Simulation summary

[PBEsol ΔSCF on HSE06 geometries] monoclinic HfO2(001) slab supported on non-crystalline SiO2, O atom (bonded to 1 Si at 1.59 Å and 1 Hf at 1.96 Å with an angle of 154°; 3.2 Å from the defect's centre; 1.5 Å into the amorphous SiO2 from the interface) at an O vacancy with added 2 H (charge 0; 1.2 Å into the monoclinic HfO2 from the interface) in a stack (remark: atoms' shifts narrowly missed their lab check; one small model of the interface): O 1s CLS vs. the same atom with the defect absent = 0.10 eV, O 1s initial-state shift referenced to the same atom without the defect = 0.16 eV, core-hole screening contribution to the O 1s shift with respect to the same atom in the absence of the defect = -0.06 eV
[r2SCAN ΔSCF] amorphous In-Ga-Zn oxide (In:Ga:Zn = 2:3:1), O atom (neighbours Ga at 1.80 Å (which has 4 O), Zn at 1.98 Å (4 O), In at 2.09 Å (5 O); 2.94 Å from the defect) at interstitial H (charge -1; as H on metal; nearest metals In at 2.0 Å, In at 2.0 Å, Ga at 2.6 Å, Zn at 3.2 Å and In at 3.3 Å) (remark: not checked against measurements; a learned potential made the glass; usually not the lowest form at this charge; without the cell's charged background, about 0.2 eV higher per unit of positive charge): O 1s core-level binding energy shift relative to the O average in the defect-free film = -0.30 eV